Computed values

According to HSE06, oxygen vacancy with incorporated nitrogen near the interface between amorphous Hf0.5Zr0.5O2 and the amorphous SiO2 beneath it (d_int = 1.2 Å (in a-Hf0.5Zr0.5O2, from interface #1)) (remark: one site in one model; the defect moves or rebonds away from this site; includes a wider rearrangement of the stack; an unsure charge correction; this method missed its lab check) has an Et − Ev (+4/-1), a-Hf0.5Zr0.5O2 of 2.33 eV.